DFT results

r2SCAN+rVV10 gives the reaction Si-N + H2 → Si-H + H-N of one molecule with one Si-N bond in amorphous Si2N2O (at one 1.75 Å bond picked as typical, with the attacked Si bonded to 1 O and 3 N, and the leaving N to 3 Si at angles of 119° and 132° to the bond, in the product) (remark: a learned potential made the glass) a distance of the departing nitrogen atom from the attacked silicon atom of 2.48 angstrom, a distance between the attacked Si and the attacking H of the molecule of 1.45 angstrom, a r(attacking H···transferred H) of 2.96 angstrom and a N(leaving)–H(transferred) distance of 1.02 angstrom.
optB88-vdW//rev-vdW-DF2 gives cyclo[CH(SiCl<sub>2</sub>)CHCHCHCH](ads) → C5H5(ads) + SiCl<sub>2</sub>(ads) over Co/Si-terminated CoSi (100) (remark: not checked against measurements) an energy of reaction with all species adsorbed separately of 0.36 eV.
r2SCAN+rVV10 predicts that HexSH adsorbed on W(110), with half a layer of O in threefold hollows (2×1) (0.88 intact molecules per nm²) (remark: at best metastable, as a reacted form is lower in r2SCAN+rVV10) has a net QTAIM charge of the adsorbate of 0.01 e and a change in work function on adsorption (ΔΦ) of -1.19 eV.
r2SCAN-D4//PBE0-D3(BJ) gives the gas-phase reaction SeHCl → SeCl + H a bond dissociation enthalpy (BDE) at 298 K of 291.2 kJ/mol.